Simulation summary

crystal, case, functional, remark, result
isolated slab with 8 metal-atom layers built from bulk ferroelectric Pca21 Hf₀.₅Zr₀.₅O₂ in the (101) orientation, "polar axis c, Hf and Zr in alternate planes, with 3 H2O taken up on each face and 1 × (H⁺ taken off on the positive face and H⁺ added on the negative face) per 37 Å² cell", r2SCAN+rVV10, not checked against measurements; some molecules are loosely bound and turn easily; sensitive to the arrangement of H; the k-mesh can miss a band edge, electron affinity from the bulk CBM at the positive polar surface 1.02 eV; bulk-referenced electron affinity (negative polarization face) 1.43 eV
isolated slab with 6 metal-atom layers built from bulk ferroelectric Pca21 HfO₂ in the (101) orientation, "polar axis c, with 1 × (OH⁻ added on the positive face and H⁺ added on the negative face) per 36 Å² cell", r2SCAN+rVV10, not checked against measurements; sensitive to the arrangement of H; the k-mesh can miss a band edge, electron affinity from the bulk CBM at the positive polar surface 1.47 eV; bulk-referenced electron affinity (negative polarization face) 1.34 eV
a free-standing (111) film of 5 cation layers cut from polar orthorhombic (Pca21) ZrO2, "polar axis c, with 3 NH3 taken up on each face per 46 Å² cell", one-shot HSE06 on r2SCAN+rVV10 orbitals and geometries, not checked against measurements; sensitive to the arrangement of H; the k-mesh can miss a band edge, electron affinity from the bulk CBM at the positive polar surface -0.89 eV; bulk-referenced electron affinity (negative polarization face) 0.43 eV
free-standing α-PbO₂-type (Pbcn) SnO₂(100) slab with 10 cation layers, "indexed on a 4.7 × 5.7 × 5.2 Å cell, bare", r2SCAN+rVV10, not checked against measurements; the k-mesh can miss a band edge, depth of the bulk conduction band minimum below the mean vacuum level of the two faces 6.79 eV
free-standing (100)-cut slab of Pbca TiO₂ (brookite) containing 6 layers of metal atoms, "indexed on a 9.2 × 5.4 × 5.1 Å cell, at -2% biaxial strain, bare", HSE06 on r2SCAN+rVV10 geometries, not checked against measurements; the k-mesh can miss a band edge, depth of the bulk conduction band minimum below the mean vacuum level of the two faces 4.78 eV
freestanding AlN thin film with (101̄0) orientation and 6 cation layers derived from the wurtzite structure (P63mc), "2×1 cell, with 1 NH3 taken up on each face per 31 Å² cell", one-shot HSE06 on r2SCAN+rVV10 orbitals and geometries, not checked against measurements; sensitive to the arrangement of H; the k-mesh can miss a band edge, depth of the bulk conduction band minimum below the mean vacuum level of the two faces -0.53 eV